When brittle cleavage on a (0001) plane containing an interstitial oxygen layer in Co in P63/mmc (4.78 O atoms/nm² (1 per 4 primitive surface cells), charge-neutral supercell, cleaved between atomic layers 1.98 Å apart) is calculated with PBEsol, the maximum atomic moment m_max in the large-separation limit of rigid cleavage is 1.85 Bohr magnetons.